Task: estimate the r²SCAN result for CsRbZrTe3 [P21/c].
Answer: net magnetic moment μ 0.00 μB/atom

Task: estimate the r2SCAN+DMFT at 600 K with U = 7.9 eV and no U on the anions, paramagnetic result for Mg₄Ni₆Ge₂AsO₁₆ [R3m] (u: 7.9, double counting: following, bands: r2scan, kelvin: 600, wavelength: 5000).
Answer: energy of the lowest-lying plasmon mode within DMFT (polarisation-averaged or polarised along the best-conducting direction) 1.31 eV

Q: What does r2SCAN, of the electrons alone, at long wavelengths give for Pb₃GeTe₄ [I-43m]?
A: The refractive index anisotropy (Δn) is 0.000 and the index of refraction (n) is 4.677.

Q: What does r²SCAN give for a (001)-oriented Cs₄BiSb₃ surface [P2₁] (remark: may be polar)?
A: The surface formation energy is 0.24 J m⁻².

Task: estimate the r²SCAN result for Ti₁₀O₁₃N₃ [Cm].
Answer: atomic volume 10.7 Å3/atom

Task: estimate the HSE06, with r2SCAN's spin-orbit correction result for calcium stannate (CaSnO₃) [Pnma] (wavelength: 193, thickness: 2000, diameter: 80, bias: 5, gap: HSE06, bands: semilocal).
Answer: computed bandgap of the photodiode absorber 4.23 eV

Q: What does r2SCAN+rVV10 give for a (111)-oriented Cs₃AlBi₂ surface [Pbca] (remark: perhaps lowered by a distortion)?
A: The surface formation energy is 0.27 J m⁻².

Q: What does r²SCAN give for CdSb₂O₄ [P4₂/mbc] (temperature: 900, carriers: holes, doping: 19)?
A: The p-type power factor anisotropy at 900 K (AMSET, best-axis peak over worst-axis value at the same doping) is 1.8, the peak p-type ZT at 900 K with an assumed lattice thermal conductivity is 0.17, the valence-band deformation potential is 0.8 eV, the electronic dielectric constant supplied to AMSET is 4.1, the relative permittivity ε_r (static, AMSET input) is 9.8 and the effective polar optical phonon energy is 34 meV.

Task: estimate the HSE06 result for Ca₂Mg₂(CN₂)N₂ [Pnma].
Answer: optical permittivity ε_opt 4.21, min. optical phonon freq. (Γ point) 48 cm⁻¹ and highest Γ-point phonon frequency including LO–TO splitting 2153 cm⁻¹

Task: estimate the derived from AMSET without the carriers' screening of phonons (r2SCAN's bands fitted to HSE06's, with spin-orbit coupling), and from the phonons' Boltzmann equation (r2SCAN) result for ThIrSb [F-43m] (temperature: 300).
Answer: peak p-type ZT at 900 K with the lattice thermal conductivity scaled from 300 K 3.38

Task: estimate the r2SCAN+rVV10 result for HgBe3F6 [R3m].
Answer: mass per unit volume 3.31 g/cm³ and E_coh per atom 4.86 eV atom⁻¹

Q: What does r²SCAN give for the (100) surface of Mn2GeTe4 [Pnma]?
A: The surface formation energy is 0.18 J m⁻².